{"compound": "TaFeGa5", "space_group": "P4/mmm, tetragonal", "system": "-2.25% biaxial strain in the (001) plane", "method": "r²SCAN", "remark": "doubtful: the k-mesh, or the interpolation on it, may be too coarse", "electronic density of states near the Fermi level (within about 0.2 eV) [states/eV per atom]": 0.403}
{"compound": "hcp cobalt metal", "method": "GGA-PBEsol", "incompressibility [GPa]": 247, "measured": "bulk modulus = 191.4 GPa (hcp)"}
{"compound": "Sc6Co3AsP2", "space_group": "C2, monoclinic", "system": "at 10 GPa", "method": "r²SCAN", "a [Å]": 8.238, "length of lattice vector b [Å]": 9.564, "lattice parameter c [Å]": 5.103, "calculated density [g/cm3]": 5.204, "mean nearest-neighbor separation [Å]": 2.474, "shortest Sc–neighbor distance in the first coordination shell [Å]": 2.579}
{"compound": "Ge7Si5", "space_group": "Pm, monoclinic", "method": "HSE", "theoretical minimum vertical band gap [eV]": 1.119}
{"compound": "Mg4Ag4Bi3Sb", "space_group": "I4mm", "method": "r²SCAN", "V/N [Å^3/atom]": 23.2}
{"compound": "MnFe3PtNi", "space_group": "Pm", "method": "GGA-PBEsol", "calculated density [g/cm3]": 11.31, "mean nearest-neighbor separation [Å]": 2.409, "a [Å]": 4.191, "length of lattice vector b [Å]": 2.722, "lattice parameter c [Å]": 6.209, "lattice angle β of the conventional cell [deg]": 99.41}
{"compound": "Fe6TlSn", "space_group": "P4/mmm", "system": "spins alternating (100) planes", "method": "BEEF-vdW", "theoretical bandgap [eV]": 0.00}
{"compound": "Na2CuSbS4", "space_group": "Amm2, orthorhombic", "system": "-3% biaxial strain in the (001) plane", "method": "r²SCAN", "mean biaxial stress (tension positive) [GPa]": -1.401}
{"compound": "Ti6NiBi2", "space_group": "P-62m, hexagonal", "method": "LDA", "ΔH_f [eV atom⁻¹]": -0.26}
{"compound": "tungsten diarsenide", "space_group": "C2/m, monoclinic", "system": "-1.2% biaxial strain in the (100) plane", "method": "LDA", "electronic density of states near the Fermi level (within about 0.2 eV) [states/eV per atom]": 0.388, "strain energy per atom [meV atom⁻¹]": 4.755, "mean biaxial stress (tension positive) [GPa]": -3.868}
{"compound": "Ba4Au2BiP", "space_group": "Pmmm, orthorhombic", "system": "+2.25% shear strain between [001] and [010]", "method": "GGA-PBEsol", "theoretical bandgap [eV]": 0.00}
{"compound": "PdNiPtSi2", "space_group": "Pmc21, orthorhombic", "method": "HSE12s+SOC", "electronic density of states near the Fermi level (within about 0.2 eV) [states/eV per atom]": 0.108}
{"compound": "Np", "space_group": "P4/nmm", "system": "+3% biaxial strain in the (001) plane, other dimensions held", "method": "HSE", "electronic density of states near the Fermi level (within about 0.2 eV) [states/eV per atom]": 1.288, "strain energy per atom [meV atom⁻¹]": 69.88, "mean biaxial stress (tension positive) [GPa]": 19.02}
{"compound": "GaSeBr7", "space_group": "Pc", "method": "evGW0@r2SCAN", "theoretical minimum vertical band gap [eV]": 4.354}
{"compound": "W4V3", "space_group": "R-3m", "method": "SevenNet-0 (machine-learned potential)", "remark": "without LO-TO splitting", "highest-frequency Γ mode without LO–TO splitting [1/cm]": 230}
{"compound": "Hf2WSe3Te3", "space_group": "P3m1, trigonal", "method": "rev-vdW-DF2", "ΔH_f [eV atom⁻¹]": -0.75}
{"compound": "germanium(IV) bromide", "space_group": "C2/c, monoclinic", "method": "HSE06+D3", "electron band mass [m_e]": 0.97}
{"compound": "BaPbAl4S8", "space_group": "P422, tetragonal", "system": "+1.5% biaxial strain in the (100) plane", "method": "HSE", "theoretical bandgap [eV]": 4.02}
{"compound": "Au3Cu7", "space_group": "C2/m, monoclinic", "method": "GGA-PBEsol", "V/N [Å^3/atom]": 13.1}
{"compound": "RuCo3Ni3", "space_group": "R3m, rhombohedral", "method": "r²SCAN", "total magnetic moment per atom [μ_B/atom]": 1.21}
{"compound": "C9H6FNO3Se", "space_group": "P-1, triclinic", "method": "HSE06+D3", "theoretical bandgap [eV]": 4.01}
{"compound": "YSc2S3", "space_group": "P-3m1, trigonal", "method": "GGA-PBEsol", "ΔH_f [eV atom⁻¹]": -2.03}
{"compound": "ordered In0.25Ga0.75P0.25Sb0.75", "space_group": "Amm2, orthorhombic", "method": "PET-MAD-S 1.6 (machine-learned potential)", "wavenumber of the lowest-lying optical phonon at the Brillouin zone centre (negative if imaginary) [1/cm]": 47.12}
{"compound": "Zr2IrRu3", "space_group": "R-3m, rhombohedral", "method": "rMS-RPBEl", "V/N [Å^3/atom]": 16.4}